First-principles data

When C3H9F6N3O2V2 [P2221, #17] is calculated with r2SCAN+U+rVV10, the electron effective mass for density of states calculations is 17 m0, the conduction-band effective DOS at room temperature is 1.7e+21 cm^-3, the energy separation to the next conduction band of the same spin is 0.00 eV, the hole density-of-states effective mass is 30 m0, the effective density of states in the valence band at room temperature is 4.1e+21 cm^-3 and the spacing between the uppermost valence band and the next one of like spin is 0.00 eV.